The (11-20) surface of Cd4HgTe5 (R3m) (6.9 Å film) was studied in DFT (PBEsol), where its electron affinity equals 3.9 eV.
Within revPBE, the (001) facet of tantalum disilicide (TaSi<sub>2</sub>) (I4/mmm) (16.3 Å film) is found to have a density of states within about 0.2 eV of the Fermi level of 0.292 states/eV per atom.